Simulation summary

Compound, Case, Method, Remark, ¹⁷O quadrupolar coupling constant C_Q [MHz], Quadrupolar asymmetry parameter ηQ
low-density a-InGaZnO4 model with ρ = 5.24 g·cm⁻³, "O atom (bonded to 1 In and 3 Zn; 3.35 Å from the defect) at interstitial H (charge +1; as a hydroxyl; nearest metals Ga at 2.3 Å, Zn at 2.5 Å, In at 2.6 Å, Ga at 2.8 Å and Zn at 3.4 Å)", DFT-r2SCAN, such values missed their lab check; a learned potential made the glass; includes a lasting rearrangement of the glass, -3.58, 0.35